Calculated properties

We ran GW (G₀W₀@HSE06) on ScInN2 in Cmmm (1 + 1 superlattice) and found that its calculated band gap is 2.64 eV.

We ran DFT-HSE06 on YbNiPtAs2 in P4/mmm, No. 123 (2/2 superlattice) and found that its calculated band gap is 0.00 eV.